Within r²SCAN+rVV10, the (101) surface plane of Bi2In4S9 (bismuth indium sulfide) (P2_1/m, No. 11) (terminated by Bi over S, from the bulk band edges) is found to have a valence band maximum below the vacuum level of 5.40 eV.

The (210) surface plane of ordered Mg0.25Cd0.75S (P-43m, No. 215) (terminated by half a layer of Cd over half a layer of S, Mg (out of MgCd) and 2 S, from the bulk band edges) was studied in HSE06, where its valence band maximum below the vacuum level equals 6.40 eV.

The (0001) surface plane of CaSiTeO6 (P312, No. 149) (terminated by half a layer of Ca over 3 O, from the bulk band edges) was studied in r2SCAN, where its valence band maximum below the vacuum level equals 5.08 eV.

The (110) surface plane of AgZn2GaS4 (silver zinc gallium sulfide) (I-42m, No. 121) (terminated by AgGaS2 over S, from the bulk band edges) was studied in r2SCAN, where its valence band maximum below the vacuum level equals 6.09 eV.

The (010) surface plane of BaPd2Se4 (barium palladium selenide) (P2_1/m, No. 11) (terminated by half a layer of PdSe2 over BaPdSe2, from the bulk band edges) was studied in r²SCAN+rVV10, where its valence band maximum below the vacuum level equals 5.43 eV.

Within r²SCAN+U, the (10-1) surface plane of Fe2O2(TeO3) (P2_1/c, No. 14) (terminated by O over O and Fe, from the bulk band edges) is found to have a valence band maximum below the vacuum level of 6.81 eV.

Within HSE06, the (01-11) surface plane of Ca10(PO4)6Te (P-3, No. 147) (terminated by O over Ca and O, from the bulk band edges) is found to have a valence band maximum below the vacuum level of 4.99 eV.

Within HSE06, the (101) surface plane of Tl2TiO3 (thallium titanium oxide) (Pnma, No. 62) (terminated by Tl over Tl and O, from the bulk band edges) is found to have a valence band maximum below the vacuum level of 5.07 eV.